Computed values

As measured, HfO2 (phase not stated) has an electron affinity of 2.7 eV. PBEsol predicts that the anatase HfO2(1 1 0) surface (thickness t = 4.2 Å) has a CBM depth below vacuum of 2.5 eV.
HSE06 predicts that the (11-20) surface of PbSnSTe (R3m) (4.3 Å film) has a CBM depth below vacuum of 3.2 eV.
PBE gives the (100) surface of In2GaAs3 (I-4m2) (8.4 Å film) a CBM depth below vacuum of 4.0 eV.
PBEsol gives the monoclinic GeSi2N4(0 1 0) surface (P2_1/m, #11) (thickness t = 4.4 Å) a CBM depth below vacuum of 5.3 eV.
LAK gives the layered LiCoO2(11-20) surface (thickness t = 5.6 Å) a CBM depth below vacuum of 4.3 eV.
PBEsol gives the orthorhombic Ga3Al2Sb5(1 0 0) surface (Imm2, #44) (thickness t = 6.5 Å) a CBM depth below vacuum of 4.6 eV.
LDA gives the rhombohedral BeGeAs2(11-20) surface (R3m, #160) (thickness t = 3.8 Å) a CBM depth below vacuum of 4.7 eV.
Measurements on MgO (rocksalt, Fm-3m) find an electron affinity of 0.85 eV (300 K). HSE06 gives the h-BN-type MgO(0001) surface (thickness t = 8.5 Å) a CBM depth below vacuum of 1.9 eV.
LDA gives the (11-20) surface of B2NP (R3m) (8.6 Å film) a CBM depth below vacuum of 4.9 eV.
When LiNbO3 (R3c) is measured, the electron affinity is 1.5 eV. HSE06@PBE predicts that the ferroelectric LiNbO3(11-20) surface (thickness t = 5.1 Å) has a CBM depth below vacuum of 2.0 eV.
PBE predicts that a neutral vacancy on the germanium sublattice in a sheet of GeSe2 (supercell size: 36 atoms) has a CBM depth below vacuum of 4.7 eV.
r2SCAN gives a two-dimensional structure of rhombohedral CrCl3 (R-3, #148) (2 monolayers) a CBM depth below vacuum of 4.9 eV.
Measurements on CdSe (wurtzite, P63mc) find an electron affinity of 4.95 eV (300 K). PBEsol predicts that the wurtzite CdSe(10-10) surface (P6_3mc, #186) (thickness t = 3.8 Å) has a CBM depth below vacuum of 4.0 eV.
PBE+D3(BJ) predicts that the (11-20) surface of GaAl2PAs2 (P3m1) (4.0 Å film) has a CBM depth below vacuum of 3.7 eV.
PBEsol predicts that the (11-20) surface of MgZn4S5 (R3m) (3.9 Å film) has a CBM depth below vacuum of 3.3 eV.
Experiment gives ZrO2 (phase not stated) an electron affinity of 2.5 eV. PBE predicts that the polar orthorhombic ZrO2(1 0 0) surface (thickness t = 10.5 Å) (remark: doubtful: the cells may differ in a second way, such as a distortion that only some of them made, so their differences needn't come from the stated change) has a CBM depth below vacuum of 3.7 eV.
PBE predicts that the orthorhombic CaTi2O5(0 1 0) surface (Pmmn, #59) (thickness t = 11.8 Å) has a CBM depth below vacuum of 3.8 eV.
LDA gives a sheet of WSSe (R3m) (3 layers) (remark: doubtful) a CBM depth below vacuum of 5.3 eV.
PBE predicts that the rhombohedral In2Ga2AlP5(11-20) surface (R3m, #160) (thickness t = 4.0 Å) has a CBM depth below vacuum of 3.7 eV.
HSE06@PBE gives the (111) surface of antifluorite Rb2Se (Fm-3m) (18.4 Å film) a CBM depth below vacuum of 1.1 eV.
LDA gives the (110) surface of CaV2O6 (C2/m) (13.7 Å film) a CBM depth below vacuum of 5.1 eV.
PBE predicts that the tetragonal SrZnNF(1 0 0) surface (P4/nmm, #129) (thickness t = 3.7 Å) has a CBM depth below vacuum of 2.1 eV.
LAK predicts that the tetragonal MgHg2Te3(1 0 0) surface (I-4m2, #119) (thickness t = 9.2 Å) has a CBM depth below vacuum of 4.0 eV.
WC gives the cubic CaSO4(1 1 0) surface (F-43m, #216) (thickness t = 9.1 Å) a CBM depth below vacuum of 2.4 eV.
PBE+D3(BJ) predicts that the orthorhombic CdHgZnS3(0 1 0) surface (Imm2, #44) (thickness t = 5.9 Å) has a CBM depth below vacuum of 4.1 eV.
HSE06@PBE gives the 2H-AlP(10-10) surface (thickness t = 10.0 Å) a CBM depth below vacuum of 3.6 eV.
LDA gives a sheet of WMoO6 (Pmn21) (2 layers) a CBM depth below vacuum of 7.8 eV.
PBEsol gives the orthorhombic Ge2N2O(0 1 0) surface (Cmc2_1, #36) (thickness t = 11.7 Å) a CBM depth below vacuum of 5.1 eV.
RPBE predicts that the trigonal TiSiC2(11-20) surface (P3m1, #156) (thickness t = 9.7 Å) has a CBM depth below vacuum of 3.1 eV.
PBEsol gives the monoclinic GaAlS3(1 0 0) surface (C2/m, #12) (thickness t = 7.6 Å) a CBM depth below vacuum of 5.5 eV.
PBE predicts that the trigonal LuYO3(11-20) surface (P3m1, #156) (thickness t = 3.6 Å) has a CBM depth below vacuum of 2.0 eV.
WC gives the orthorhombic TiSiO4(1 0 0) surface (Cmmm, #65) (thickness t = 6.3 Å) a CBM depth below vacuum of 4.7 eV.